Computed values

| Crystal | Case | Method | Remark | Lower bound of the common logarithm of the H-terminated Si to SiO$_{2}$ uptake-rate ratio at T = 400 °C | Lower bound of the common logarithm of the H-terminated Si to SiO$_{2}$ uptake-rate ratio at T = 500 °C | Lower bound of the common logarithm of the H-terminated Si to SiO$_{2}$ uptake-rate ratio at T = 600 °C | Upper limit of the log10 uptake rate ratio, H-terminated Si vs. SiO$_{2}$, at 400 °C | Upper limit of the log10 uptake rate ratio, H-terminated Si vs. SiO$_{2}$, at 500 °C | Upper limit of the log10 uptake rate ratio, H-terminated Si vs. SiO$_{2}$, at 600 °C |
|---|---|---|---|---|---|---|---|---|---|
| (100)-oriented Si substrate (2×1, every dimer atom bonded to one H) relative to an amorphous SiO$_{2}$ substrate (4.1 OH/nm²) | initial uptake of (tert-butyl)phosphine with no inhibitor, precursor pressure of 10 Pa | transition-state theory on rev-vdW-DF2//r²SCAN+rVV10 (no better than guessing on published processes) | this method missed its lab check on sticking probabilities; first steps on ideal surfaces, not a film's selectivity; one patch of a glass that a learned potential made; the limits are for a further step that takes 1 s or no time; the slab has a lower form; this approach missed its lab check on selectivity; uptake on SiO2 may be too low | 4.0 | 2.5 | 2.3 | 9.4 | 8.4 | 7.5 |